Calculated properties

| compound | symmetry | system | functional | remark | result |
|---|---|---|---|---|---|
| Au4CdMg3Ba3 | Cm | - | PBEsol | - | volume 26 Å³ per atom |
| Ca6O5F(010) surface | C2/m | 10.1 Å film | r²SCAN | - | mean distance to the nearest neighbour 2.301 Å; distance between the film's outermost nuclei 8.853 Å; shortest distance between two atoms 2.194 Å |
| ordered W0.5Mo0.5P1.25As0.75 | Cm | neutral antisite molybdenum on the tungsten sublattice (Mo_W) (next to 3 As and 4 P), 36-atom cell, from the pure elements | rev-vdW-DF2 | doubtful: it includes the strain energy of another functional's geometry | formation energy -0.5 eV |
| CoFrBr3 | P6_3/mmc | - | r²SCAN | - | largest spin moment on one atom 2.586 μB |